HSE06 + SOC run on AlP/AlAs heterojunction on a (110) GaAs0.875P0.125 substrate finished: electron barrier from the first layer into the second = 0.260 eV, hole barrier from the first layer into the second = -0.418 eV, computed first layer's gap = 2.07 eV, computed second layer's gap = 1.91 eV
HSE06 + SOC run on GaSb/AlSb on InAs(001) finished: electron barrier from the first layer into the second = 0.361 eV, hole barrier from the first layer into the second = 0.449 eV, computed first layer's gap = 0.610 eV, computed second layer's gap = 1.42 eV; vs measured: the interface of GaSb with AlSb: conduction band offset = 0.5 eV (AlSb's edge is the higher, superlattice), valence band offset = 0.4 eV (in size, superlattice, photoemission)
HSE06 + SOC run on In0.3125Al0.375Ga0.3125As/In0.8125Ga0.1875As0.1875P0.8125 heterojunction on a (001) InP substrate finished: electron barrier from the first layer into the second = -0.160 eV, hole barrier from the first layer into the second = 0.170 eV, computed first layer's gap = 1.18 eV, computed second layer's gap = 1.19 eV
HSE06 + SOC run on Ge/Si0.03125Ge0.96875 on Si0.3125Ge0.6875(110) finished: electron barrier from the first layer into the second = 0.0102 eV, hole barrier from the first layer into the second = 0.0289 eV, computed first layer's gap = 0.624 eV, computed second layer's gap = 0.663 eV
HSE06 + SOC run on AlAs1−xSbx (x = 0.8125)/InAs heterojunction on a (001) InAs substrate finished: electron barrier from the first layer into the second = -1.29 eV, hole barrier from the first layer into the second = 0.116 eV, computed first layer's gap = 1.47 eV, computed second layer's gap = 0.300 eV
HSE06 + SOC run on Zn0.125Cd0.875S0.1875Se0.8125/InAs0.6875P0.0625Sb0.25 heterojunction on a (110) GaSb substrate (remark: this method failed a lab check: barrier for electrons) finished: electron barrier from the first layer into the second = -0.152 eV
HSE06 + SOC run on AlxGa1−xN (x = 0.125)/AlxGa1−xN (x = 0.5625) heterojunction on a (0001) AlN substrate finished: electron barrier from the first layer into the second = 0.546 eV, computed first layer's gap = 3.58 eV, computed second layer's gap = 4.54 eV
HSE06 + SOC run on GaAs1−xSbx (x = 0.9375)/AlxGa1−xSb (x = 0.8125) heterojunction on a (001) GaSb substrate finished: electron barrier from the first layer into the second = 0.520 eV, hole barrier from the first layer into the second = 0.352 eV, computed first layer's gap = 0.500 eV, computed second layer's gap = 1.37 eV
HSE06 + SOC run on Al0.125Ga0.875As0.8125P0.1875/Al0.5Ga0.5As0.9375P0.0625 on Al0.5Ga0.5P(001) finished: electron barrier from the first layer into the second = -0.176 eV, hole barrier from the first layer into the second = 0.155 eV, computed first layer's gap = 1.66 eV, computed second layer's gap = 1.63 eV
HSE06 + SOC run on In0.0625Al0.4375Ga0.5Sb/AlSb heterojunction on a (001) In0.1875Ga0.8125Sb substrate finished: electron barrier from the first layer into the second = 0.174 eV, hole barrier from the first layer into the second = 0.278 eV, computed first layer's gap = 1.05 eV, computed second layer's gap = 1.50 eV
HSE06 + SOC run on In0.5625Al0.4375As0.3125Sb0.6875/InxAl1−xSb (x = 0.5625) heterojunction on a (001) In0.5625Al0.4375As0.3125Sb0.6875 substrate finished: electron barrier from the first layer into the second = 0.345 eV, hole barrier from the first layer into the second = -0.207 eV, computed first layer's gap = 0.799 eV, computed second layer's gap = 0.937 eV
a dielectric-dependent hybrid + SOC run on KxAg1−xNbO3 (x = 0.5)/KxAg1−xTaO3 (x = 0.5) heterojunction on a (001) AgNbO3 substrate (remark: this method failed a lab check: barrier for electrons) finished: electron barrier from the first layer into the second = 0.664 eV
HSE06 + SOC run on Si1−xGex (x = 0.5)/Si1−xGex (x = 0.96875) heterojunction on a (001) Si0.5Ge0.5 substrate finished: electron barrier from the first layer into the second = 0.243 eV, hole barrier from the first layer into the second = -0.492 eV, computed first layer's gap = 0.968 eV, computed second layer's gap = 0.719 eV
HSE06 + SOC run on In0.125Ga0.875As0.5625P0.4375/GaAs1−xPx (x = 0.1875) heterojunction on a (001) AlAs0.8125P0.1875 substrate finished: electron barrier from the first layer into the second = -4.3e-05 eV, hole barrier from the first layer into the second = -0.0968 eV, computed first layer's gap = 1.61 eV, computed second layer's gap = 1.52 eV
HSE06 + SOC run on GaSb/In0.6875Al0.125Ga0.1875As0.6875Sb0.3125 on GaSb(001) finished: electron barrier from the first layer into the second = -0.590 eV, hole barrier from the first layer into the second = 0.357 eV, computed first layer's gap = 0.589 eV, computed second layer's gap = 0.356 eV
HSE06 + SOC run on Al0.8125Ga0.1875Sb/Al0.1875Ga0.8125Sb on AlSb(001) finished: electron barrier from the first layer into the second = -0.422 eV, hole barrier from the first layer into the second = -0.317 eV, computed first layer's gap = 1.43 eV, computed second layer's gap = 0.691 eV
HSE06 + SOC run on ZnTe/MgSe0.4375Te0.5625 on ZnTe(110) finished: electron barrier from the first layer into the second = -0.0297 eV, hole barrier from the first layer into the second = 0.890 eV, computed first layer's gap = 1.99 eV, computed second layer's gap = 2.85 eV
HSE06 + SOC run on AlSb/GaSb heterojunction on a (110) In0.3125Ga0.6875Sb substrate finished: electron barrier from the first layer into the second = -0.776 eV, hole barrier from the first layer into the second = -0.497 eV, computed first layer's gap = 1.49 eV, computed second layer's gap = 0.215 eV; vs measured: the interface of GaSb with AlSb: conduction band offset = 0.51 eV (in size, (100) face, AlSb on GaSb(100), photoemission), valence band offset = 0.4 eV (in size, superlattice, photoemission)
HSE06 + SOC run on ZnxCd1−xSe (x = 0.3125)/Hg0.25Zn0.25Cd0.4375Mg0.0625S0.375Se0.625 heterojunction on a (001) InP substrate finished: electron barrier from the first layer into the second = -0.234 eV, hole barrier from the first layer into the second = 0.0866 eV, computed first layer's gap = 1.56 eV, computed second layer's gap = 1.41 eV
HSE06 + SOC run on AlxGa1−xAs (x = 0.375)/InxAl1−xAs (x = 0.375) heterojunction on a (001) In0.2Ga0.8As substrate finished: electron barrier from the first layer into the second = 0.0526 eV, hole barrier from the first layer into the second = 0.110 eV, computed first layer's gap = 1.60 eV, computed second layer's gap = 1.77 eV
HSE06 + SOC run on Mg0.125Cd0.125Zn0.75O/Mg0.25Cd0.125Zn0.625O heterojunction on a (10−10) ZnO substrate finished: electron barrier from the first layer into the second = 0.125 eV, computed first layer's gap = 2.42 eV, computed second layer's gap = 2.72 eV
HSE06 + SOC run on GaAs0.25P0.5Sb0.25/In0.5Ga0.5As0.125P0.8125Sb0.0625 heterojunction on a (001) GaAs substrate finished: electron barrier from the first layer into the second = -0.260 eV, hole barrier from the first layer into the second = 0.278 eV, computed first layer's gap = 1.50 eV, computed second layer's gap = 1.52 eV
HSE06 + SOC run on Hg0.4375Cd0.5625S/Hg0.375Mg0.625S0.4375Se0.5625 on InP(001) finished: electron barrier from the first layer into the second = 0.633 eV, hole barrier from the first layer into the second = 0.0836 eV, computed first layer's gap = 1.27 eV, computed second layer's gap = 1.98 eV
HSE06 + SOC run on AlxGa1−xN (x = 0.1875)/AlxGa1−xN (x = 0.875) heterojunction on a (0001) Al0.1875Ga0.8125N substrate finished: electron barrier from the first layer into the second = 0.906 eV, computed first layer's gap = 3.60 eV, computed second layer's gap = 4.90 eV